DFT results

Formula, Symmetry, Method, Remark, Bulk modulus divided by modulus of rigidity, Longitudinal elastic wave velocity (v_l) [km s⁻¹], Transverse acoustic velocity [km s⁻¹], Average sound speed v_avg [km s⁻¹], T_D [K], "κ_ph,min [W/m·K]"
Ga4Sb3As, No. 121, r2SCAN+rVV10, -, 1.60, 4.44, 2.60, 2.88, 286, 0.60
Y2CoAl3, No. 194, r2SCAN, "metallic, and in good metals electrons carry most of the heat", 1.45, 5.99, 3.60, 3.98, 445, 1.0
SrCaS2, No. 123, r2SCAN+rVV10, -, 1.48, 5.92, 3.53, 3.91, 397, 0.84
TiMnB4, P6/mmm, r2SCAN, "metallic, and in good metals electrons carry most of the heat", 1.09, 10.3, 6.61, 7.25, 1073, 3.2
KVP2S7, No. 5, r2SCAN, -, 1.78, 3.87, 2.20, 2.44, 251, 0.55
La8RhIn2, No. 12, r2SCAN, "metallic, and in good metals electrons carry most of the heat", 2.82, 3.00, 1.47, 1.65, 155, 0.33
SrVSbO6, No. 163, r2SCAN, -, 2.39, 5.81, 3.01, 3.37, 420, 1.2
Fe2Co3, C2/m, r2SCAN, "metallic, and in good metals electrons carry most of the heat", 1.76, 6.41, 3.64, 4.05, 537, 1.5
EuCl3, P21/m, r2SCAN+rVV10, -, 1.97, 3.83, 2.11, 2.35, 241, 0.53
ZrCoZnIn, No. 216, r2SCAN, -, 2.30, 4.64, 2.43, 2.72, 318, 0.82
Zr6IrSe2, No. 189, r2SCAN, "metallic, and in good metals electrons carry most of the heat", 2.01, 5.14, 2.81, 3.13, 344, 0.81
weissbergite (thallium antimony sulfide), No. 2, r2SCAN+rVV10, -, 2.35, 2.61, 1.36, 1.52, 152, 0.33
SrMg2AuSn, No. 107, r2SCAN, "metallic, and in good metals electrons carry most of the heat", 2.09, 3.76, 2.03, 2.27, 229, 0.50
Hf4AuC2N, No. 166, r2SCAN, "metallic, and in good metals electrons carry most of the heat", 1.59, 5.26, 3.07, 3.41, 419, 1.1
MgHfPt2Sb2, No. 122, r2SCAN, -, 2.17, 4.27, 2.28, 2.55, 274, 0.64
Ca3Rh4Sn2, No. 12, r2SCAN, "metallic, and in good metals electrons carry most of the heat", 2.70, 4.20, 2.09, 2.35, 250, 0.60
Ca2Ir4GeAs3, No. 115, r2SCAN, "metallic, and in good metals electrons carry most of the heat", 2.92, 4.56, 2.21, 2.48, 283, 0.73
MnPdPtIn, No. 119, r2SCAN, "metallic, and in good metals electrons carry most of the heat", 5.32, 3.99, 1.55, 1.76, 206, 0.61
Sr2Pb2CuFeO6, No. 26, r2SCAN+U, -, 2.34, 4.11, 2.14, 2.40, 286, 0.75
Ca2AgZn3Al4, No. 115, r2SCAN, "metallic, and in good metals electrons carry most of the heat", 1.95, 5.17, 2.85, 3.18, 352, 0.83
MoMnCo, No. 74, r2SCAN, "metallic, and in good metals electrons carry most of the heat", 1.48, 6.67, 3.98, 4.40, 564, 1.5
Y3CuSnS7, P63, r2SCAN, -, 2.09, 4.91, 2.65, 2.96, 317, 0.74
Ta6IrSb, No. 200, r2SCAN, "metallic, and in good metals electrons carry most of the heat", 2.27, 4.65, 2.45, 2.74, 313, 0.78
ScZr3Pd4, No. 139, r2SCAN, "metallic, and in good metals electrons carry most of the heat", 4.85, 4.57, 1.84, 2.08, 234, 0.66
rhombohedral erbium oxyfluoride, -, r2SCAN, -, 2.12, 5.41, 2.91, 3.25, 416, 1.2
La2Ni4CuGe3, No. 115, r2SCAN, "metallic, and in good metals electrons carry most of the heat", 3.17, 4.68, 2.21, 2.48, 289, 0.77
Ti4Te5S, No. 12, r2SCAN, "metallic, and in good metals electrons carry most of the heat", 1.42, 4.09, 2.47, 2.73, 283, 0.61
Dy2Tl, No. 59, r2SCAN, "metallic, and in good metals electrons carry most of the heat", 2.12, 3.03, 1.63, 1.82, 179, 0.38
SrMn(PO4)2, C2/m, r2SCAN+U, -, 1.44, 6.51, 3.91, 4.32, 558, 1.5
Ni7(TeO3)6Cl2, No. 148, r2SCAN+U, -, 2.45, 4.03, 2.07, 2.32, 281, 0.75
CaLa4P5, Immm, r2SCAN+rVV10, "metallic, and in good metals electrons carry most of the heat", 2.10, 5.04, 2.72, 3.04, 300, 0.64
Nb2FeAl3, No. 194, r2SCAN, "metallic, and in good metals electrons carry most of the heat", 1.43, 7.18, 4.31, 4.77, 575, 1.4